* Ca$_2$CoFeO$_6$ in P2$_1$/c, transition: Curie: PBE+U linear response, mean field MFA Curie temperature from linear-response J$_{ij}$ 553 K
* CuMnSe$_2$ in Pna2$_1$, transition: Curie: PBE linear response, mean field MFA Curie temperature from linear-response J$_{ij}$ 317 K
* LiNiPd$_2$ in Cmmm, transition: Curie: PBE linear response, mean field MFA Curie temperature from linear-response J$_{ij}$ 190 K
* Y$_2$FeGa$_6$ in Fm$\bar{3}$m, transition: Curie: PBE linear response, mean field MFA Curie temperature from linear-response J$_{ij}$ 232 K
* MgFeCrO4 in P4122, transition: Curie: r2SCAN linear response MFA Curie temperature from linear-response J$_{ij}$ 566 K, Weiss constant θ from linear-response J$_{ij}$ -539 K, magnon bandwidth from linear-response theory 112 meV, spin-wave stiffness D from linear response 497 meV Å²
* CoRh2Zn in Fm-3m, transition: Curie: PBE linear response, mean field MFA Curie temperature from linear-response J$_{ij}$ 979 K
* Cr5VS8 in F-43m, transition: Curie: r2SCAN linear response, mean field MFA Curie temperature from linear-response J$_{ij}$ 759 K
* ZrFe$_4$Zn$_4$Al$_4$ in I4/mmm, transition: Curie: PBE linear response, mean field MFA Curie temperature from linear-response J$_{ij}$ 681 K
* NiRhO$_3$ in R$\bar{3}$, transition: Curie: PBE linear response, mean field MFA Curie temperature from linear-response J$_{ij}$ 307 K
* NiCoSe$_2$ in P$\bar{3}$m1, transition: Curie: r2SCAN linear response, mean field MFA Curie temperature from linear-response J$_{ij}$ 249 K
* Cs2CoPdF6 in Fm-3m, transition: Curie: r2SCAN linear response, mean field MFA Curie temperature from linear-response J$_{ij}$ 540 K
* Co3Ga in Fm-3m, transition: Curie: PBE linear response, mean field MFA Curie temperature from linear-response J$_{ij}$ 1215 K
* CsMnO2 in I-42d, transition: Curie: r2SCAN linear response, mean field MFA Curie temperature from linear-response J$_{ij}$ 617 K
* PrMnCo$_4$ in P$\bar{6}$m2, transition: Curie: r2SCAN linear response MFA Curie temperature from linear-response J$_{ij}$ 2024 K, Weiss constant θ from linear-response J$_{ij}$ 1687 K, magnon bandwidth from linear-response theory 1089 meV, spin-wave stiffness D from linear response 640 meV Å²
* Fe$_3$Pt in R$\bar{3}$m, transition: Curie: r2SCAN linear response MFA Curie temperature from linear-response J$_{ij}$ 2014 K, Weiss constant θ from linear-response J$_{ij}$ 2014 K, magnon bandwidth from linear-response theory 677 meV
* Co$_7$Al in Im$\bar{3}$m, transition: Curie: PBE linear response, mean field MFA Curie temperature from linear-response J$_{ij}$ 1631 K
* FeV$_2$Se$_4$ in I4$_1$md, transition: Curie: PBE linear response, mean field MFA Curie temperature from linear-response J$_{ij}$ 335 K
* VNiSb in F-43m, transition: Curie: r2SCAN linear response, mean field MFA Curie temperature from linear-response J$_{ij}$ 875 K
* Mn$_2$FeSi in F$\bar{4}$3m, transition: Curie: r2SCAN linear response, mean field MFA Curie temperature from linear-response J$_{ij}$ 1117 K
* AgMnTe$_2$ in I$\bar{4}$2d, transition: Curie: PBE linear response, mean field MFA Curie temperature from linear-response J$_{ij}$ 457 K
* Zn$_3$Ni$_3$Co$_2$Se$_8$ in P$\bar{4}$, transition: Curie: r2SCAN linear response, mean field MFA Curie temperature from linear-response J$_{ij}$ 486 K